crystal & symmetry & system & method & result \\
\hline
InAlO3 & P63/mmc & - & r²SCAN+rVV10 with independent particles and HSE06's gap, at 589 nm & Δn at 589 nm (for hν < direct E_g) 0.043; n at 589 nm (for ħω < direct E_g) 1.87 \\
MgCd2S3 & Imm2, No. 44 & - & strained cells' levels (r²SCAN, without spin-orbit coupling) & deformation potential Ξ of the conduction band 3.4 eV \\
MoIn4 & Im-3m, No. 229 & compare: elements & DFT-LDA & DFT-LDA atomic volume 24.43 Å3/atom; formation energy in the local density approximation 0.013 eV per atom \\
Sr3Nb2O8 & R-3, No. 148 & - & r²SCAN+rVV10 & formation enthalpy -3.19 eV per atom \\
Ba2Ag2HfSe5 & C2/m, No. 12 & - & HSE06 hybrid DFT & computed minimum direct energy gap 1.28 eV \\
silver ditungstate & P-1, No. 2 & - & DD-RSH-CAM with spin-orbit coupling & computed bandgap 3.79 eV \\
ScAl2Ge & I4/mmm & - & r2SCAN meta-GGA & formation enthalpy -0.44 eV per atom \\
Ca4RuO6 & R-3c, No. 167 & - & r2SCAN meta-GGA & cell volume per atom 12.7 Å3/atom \\